Computed values

ZrBrCl (space group Pnma), no spin | r2SCAN+rVV10 | enthalpy of formation -1.73 eV per atom
TiNbO2 (space group R-3m) | DFT-PBE | volumetric mass density 5.99 g/cc | signed distance to the hull of all other phases (positive above) 43 meV atom⁻¹ | cohesive energy 6.90 eV per atom | N(E$_{F}$) 0.46 per eV per atom
cubic LiTlWO$_{4}$ (space group F$\bar{4}$3m, cubic) | DFT-HSE06 | calculated band gap E$_{g}$ 5.26 eV
VOsP (space group Pnma) | DFT-r2SCAN | magnetization M 0.00 μB per atom
LiCd2InTe4 (space group I-42m) | DFT-HSE06 | atomic volume 34.5 Å3/atom
Si7C (space group I-42m) | DFT-PBE | volumetric mass density 2.49 g/cc | cohesive energy 4.87 eV per atom
monoclinic ScBr$_{3}$ (space group C2/c, monoclinic) | r2SCAN+rVV10 | enthalpy of formation -1.90 eV per atom; vs experimental value: ScBr3 (R-3): formation enthalpy -751 kJ/mol (298 K)
Rb2FeBr4 (space group P-1) | r2SCAN+U (remark: the magnetic order is undecided) | largest local moment 3.54 μB | magnetic polarization J 0.00 T | energy change from FM to the most stable non-FM ordering 0.0 meV per magnetic atom
cubic WIr$_{3}$ (space group Pm$\bar{3}$m, cubic) | DFT-PBE | enthalpy of formation -0.28 eV per atom
monoclinic CuZnO(PO$_{4}$) (space group C2/m, monoclinic) | DFT-r2SCAN | volumetric mass density 4.27 g/cc | cohesive energy 4.51 eV per atom
monoclinic LuBiO$_{3}$ (space group P2$_{1}$/m, monoclinic) | r2SCANh | atomic volume 14.0 Å3/atom
K2PdBrF3 (space group Amm2) | r2SCAN+rVV10 | atomic volume 19.4 Å3/atom